Formula	Symmetry	Method	Imaginary dielectric function ε_2 (interband only) at 3 eV	Imaginary dielectric function ε_2 (interband only) at 5 eV
La2Mg5Ag5	Pmmm	r2SCAN meta-GGA	6.8	4.6